Calculated properties

| compound | space group | case | theory | result | experiment |
|---|---|---|---|---|---|
| rhombohedral LiN2Sb | #166 | (0001)-oriented surface | r2SCAN | E_vac − E_VBM 3.59 eV | - |
| triclinic AgF2MnO4Sb | #2 | - | r2SCAN+U+rVV10 | E_form -1.66 eV per atom | - |
| AgMn2InTe4 | I-42m | - | HSE06 | calculated smallest direct gap 2.13 eV; calculated band gap with SOC 1.95 eV | - |
| tetragonal Al2CFe6 | #139 | - | r2SCAN | net spin moment 1.50 Bohr magnetons per atom | - |
| orthorhombic O4PdTi | #65 | - | HSE06 | calculated smallest direct gap 1.32 eV; calculated band gap with SOC 1.32 eV; mass per unit volume 5.84 g/cc; energy above the convex hull of competing phases 94 meV atom⁻¹ | - |
| triclinic BiO7RuTa | #2 | - | r2SCAN+rVV10 | E_form -1.77 eV per atom | - |
| monoclinic MnN6V11 | #8 | (10-1)-oriented surface | r2SCAN | surface energy per unit area 2.30 J/m^2 | - |
| Na4SiTe4 | P-43m | (210) surface | r2SCAN | surface energy per unit area 0.13 J/m^2 | - |
| Sc2HfN | R-3m | - | r2SCAN | mass per unit volume 6.75 g/cc; energy above the convex hull of competing phases 20 meV atom⁻¹; cohesive energy 5.88 eV per atom; total DOS at the Fermi energy 0.48 per eV per atom | - |
| WC-type vanadium nitride | - | - | r2SCAN | shear modulus μ 279 GPa; modulus of elasticity 664 GPa | VN (Fm-3m): shear modulus = 159 GPa (isotropic average); VN (NaCl type, Fm-3m): Young's modulus = 357 GPa |
| fluorite-type strontium chloride | - | - | HSE06 | calculated smallest direct gap 6.82 eV | band gap = 7.5 eV |
| orthorhombic O7Ta2Zr | #46 | - | r2SCAN+rVV10 | volume 12.2 Å^3/atom | - |